r2SCAN+rVV10 gives rhombohedral bismuth scandium sulfide (Bi3ScS6) (R-3) a bulk modulus of 56 GPa.
r2SCAN meta-GGA predicts that monoclinic Cl8NSc5 (C2/m) has a bulk modulus of 36 GPa.
r2SCAN meta-GGA predicts that monoclinic O6Si2Sn (C2/c) has a bulk modulus of 109 GPa.
r2SCAN meta-GGA gives tetragonal As4Hg2SiSn (I-4) a bulk modulus of 60 GPa.
r2SCAN+rVV10 gives hexagonal Ga2SSe (P-6m2) a bulk modulus of 34 GPa.
r2SCAN+rVV10 gives monoclinic Ag2GeHgS3Se (Pc) a bulk modulus of 56 GPa.
r2SCAN meta-GGA predicts that Mg2Ge3O8 (P4332) has a bulk modulus of 149 GPa.
r2SCAN meta-GGA predicts that orthorhombic Sr-Ir compound Sr3Ir (Pnma) has a bulk modulus of 26 GPa.
r2SCAN meta-GGA predicts that orthorhombic Mg-Cu-Zn compound MgCuZn (Imma) has a bulk modulus of 92 GPa. Experiment gives MgCuZn (phase not stated) a bulk modulus of 58 GPa.
r2SCAN meta-GGA gives Sr8Cu3In4N5 (Immm) a bulk modulus of 53 GPa.
r2SCAN+rVV10 predicts that chalcopyrite MgSb2Sn has a bulk modulus of 42 GPa.
r2SCAN meta-GGA predicts that Y3Ag3Al8 (Immm) has a bulk modulus of 89 GPa.
DFT (PBEsol) gives CCdTi2 MAX phase a bulk modulus of 127 GPa.
r2SCAN+U predicts that monoclinic CeClO4V (C2/m) has a bulk modulus of 89 GPa.
r2SCAN meta-GGA predicts that Tl2Ag2SnTe4 (P2/c) has a bulk modulus of 25 GPa.
r2SCAN meta-GGA gives La5Pt2O12 (C2/m) a bulk modulus of 137 GPa.